First-principles data

| formula | symmetry | system | method | result |
|---|---|---|---|---|
| K3Zn2(OH)2F5(001) surface | C2 | - | r2SCAN | ionization energy 4.85 eV |
| Heusler Ru2TaGa | Fm-3m | - | r2SCANh | magnetic moment 0.00 μB per atom |
| RbSnCl3 | Pnma | - | PBEsol | bulk modulus 23 GPa |
| ordered ScSiTe1.5Se1.5 | P1 | - | r2SCAN | volume 29.1 Å³ per atom |
| Gd8O11(O2) | P2/m | - | r2SCAN+rVV10 | volume 14.1 Å³ per atom |
| NaPaPd6 intermetallic | P4/mmm | (211) surface plane | r2SCAN | surface energy 1.49 J/m² |
| SrPbW2O8 | I-4 | - | r2SCAN | hole self-trapping energy 0.38 eV; depth of the self-trapped hole's level 1.14 eV |
| Cu3Ir3S8 | R-3m | - | r2SCAN | shear modulus 39 GPa; Young's modulus 104 GPa |